Within DFT-r2SCAN, CuSeCN (R3m) is found to have a bulk modulus B of 45 GPa.
The (001) face of tetragonal BaHfN₂ (No. 129) was studied in r²SCAN+rVV10, where its E_surf equals 0.7 J/m^2.
Within r²SCANh, orthorhombic Cu₉Al₂₇BiAs₁₇Se₁₈ (No. 25) is found to have a net magnetization of 0.0 μB per atom.
ScNbNi2Sn2 (I-42d) was studied in derived from HSE06, and from the study of doping limits (r²SCAN, against HSE06's band edges), where its energy span from the hole-doping limit to the electron-doping limit equals 1.16 eV.
The (224̄3) face of rhombohedral CaTi₁₁B₂₄ (No. 166) was studied in DFT-r2SCAN, where its work function equals 4.1 eV.
The (010) face of orthorhombic ordered Mg₀.₂Hg₀.₈Te (No. 36) was studied in r²SCAN+rVV10, where its E_surf equals 0.2 J/m^2.
Within r²SCAN+rVV10, tetragonal perovskite barium titanium oxide is found to have a conduction-band density of states effective mass of 1.27 m₀, a hole DOS mass of 3.18 m₀, a minimum energy separation to the next conduction band for states near the CBM of 0.29 eV, an electron effective mass in the lightest direction of 0.48 m₀, a heaviest principal electron mass of 11.43 m₀ and a magnitude of the exchange splitting of the conduction band edge of 0.00 eV. In the lab, BaTiO3 (P4mm) shows an electron mass of 6.5 m_e (n-type).
GeSiO4 (P3121) was studied in DFT-r2SCAN, where its elongation of the equilibrium crystal shape equals 1, its degree of flatness of the equilibrium particle shape equals 1.1, its weighted surface energy of the Wulff shape equals 1.02 J/m^2 and its formation energy of a 5 nm nanoparticle equals -2.255 eV atom⁻¹.
Within r²SCAN+U, triclinic Cu₆Mn₉O₂₀ (No. 2) is found to have an E_f of -1.6 eV atom⁻¹.
monoclinic AgGaSeS (No. 9) was studied in r²SCAN+rVV10, where its mass per unit volume equals 5.27 g cm⁻³, its decomposition energy ΔEd (compound minus competing phases) equals 3 meV/atom and its cohesive energy equals 3.56 eV atom⁻¹.
Within DFT-r2SCAN, the (202̄1) face of hexagonal GdNi₂Zn₃ (No. 191) is found to have an E_surf of 1.5 J/m^2.
Within r²SCAN+U, rhodonite (manganese(II) metasilicate) is found to have a lowest E_f (antisite pair) of 1.22 eV.
Within DFT-HSE06, tetragonal Cd₄MnTe₄Se (No. 82) is found to have a calculated minimum direct band gap of 1.85 eV.
Within r²SCAN+U, orthorhombic nickel(II) selenate (NiSeO₄) (No. 63) is found to have a mass per unit volume of 4.77 g cm⁻³ and a decomposition energy ΔEd (compound minus competing phases) of -79 meV/atom. Measurements on it find a density of 4.808 g/cm³ (NiSO4 type, 298 K, X-ray density, X-ray powder diffraction).
Within DFT-r2SCAN, tetragonal Zr₄CoCu₃ (No. 123) (remark: the magnetic order is undecided) is found to have a net magnetization of 0.3 μB per atom.
monoclinic Sc₂CoSi₂ (No. 12) was studied in DFT-r2SCAN, where its G equals 84 GPa and its E equals 205 GPa.
Within r²SCAN+rVV10, rhombohedral Pt₃Te₈ (No. 148) is found to have a net magnetization of 0.0 μB per atom.
Interstitial Ag in Ca2Nd2FeNb3O14 (P2/c) was studied in r²SCAN+U (remark: 4f moments left out), where its Ag binding energy (one added atom) equals -3.33 eV, its partial atomic volume of a single added Ag atom equals 19.8 Å3 and its total magnetic moment of the cell with one extra Ag atom relative to the pristine cell equals 1 μ_B.
Within the study of adsorption in the RPA (on RPBE's orbitals and structures), the (111) face of cubic CoAl₂ (No. 227) is found to have a RPA energy of atop CO relative to its most stable non-atop site of 0.23 eV.
Within DFT-r2SCAN, cubic TiFeCoGe (No. 216) is found to have a lowest E_f (antisite pair) of 0.01 eV.
Sr2BN2F (Pnma) was studied in DFT-r2SCAN, where its mass per unit volume equals 3.94 g cm⁻³, its decomposition energy ΔEd (compound minus competing phases) equals -18 meV/atom and its cohesive energy equals 5.42 eV atom⁻¹. In the lab, Sr2BN2F (orthorhombic) shows a density of 3.933 g/cm³ (X-ray density).
Within DFT-r2SCAN, monoclinic Ba₂PbGeO₅ (No. 4) is found to have a calculated minimum direct band gap of 3.31 eV.
Within HSE06+D3, rhombohedral Sb₂Se₂S (No. 166) is found to have a net magnetization of 0.0 μB per atom.
Within r²SCAN+rVV10, tetragonal Sc₁₁Ge₁₀ (No. 139) is found to have a G of 59 GPa and an E of 147 GPa.
Within DFT-HSE06, monoclinic Ba₂CrO₅ (No. 12) is found to have a calculated energy band gap of 2.4 eV.
orthorhombic TaPdTe₅ (No. 63) was studied in r²SCAN+rVV10, where its E_f equals -0.4 eV atom⁻¹.
thoreaulite (SnTa₂O₆) was studied in derived from a search for surface states (r²SCAN), where its semilocal Eg(surface)/Eg(bulk) equals 100 %.
Within RPBE, the (101̄4) face of trigonal Fe₂Co₃Ge (No. 164) is found to have a work function of 4.6 eV.
Within r²SCAN+U, perovskite samarium orthochromite (remark: 4f moments left out) is found to have a maximum local magnetic moment of 2.38 μ_B, a magnetic polarization J of 0.00 T and a lowest energy among non-FM spin configurations, referenced to FM of -37 meV per magnetic atom.
Within DFT-r2SCAN, orthorhombic In₁₂V₃ReO₂₈ (No. 44) is found to have an E_f of -1.9 eV atom⁻¹.
Within DFT-r2SCAN, trigonal LuSc₁₅In₃₂O₇₂ (No. 143) is found to have a mean atomic volume of 12 Å^3/atom.
monoclinic BaPbOTe (No. 12) was studied in r²SCAN+rVV10, where its mean atomic volume equals 32 Å^3/atom.